Compound & System & Theory & Remark & Lowest-lying phonon scattering resonance frequency, phase-shift derived, sharp or broad [THz] \\
\hline
3C-SiC & I-on-C substitution, charge +3 & PBEsol (partly with r2SCAN force constants) + T-matrix & not checked against measurements; the defect's scattering is probably a little low; a charged defect's resonance can depend on the cell's size; from a small supercell, whose images affect the defect strongly & 3.7 \\